Calculated properties

Compound & Symmetry & System & Theory & ω at 50% κph accumulation [1/cm] & ω at 90% κph accumulation [1/cm] \\
\hline
infinite-layer SrCuO₂ & - & at 300 K & r²SCAN & 99 & 254 \\
KMgSb & P4/nmm & at 600 K & r2SCAN+rVV10 & 51 & 106 \\
ZnRuSbO₆ & P4₂nm & at 600 K & r²SCAN & 77 & 195 \\
NaLuP₂S₆ & P1̄ & at 300 K & r²SCAN & 29 & 121 \\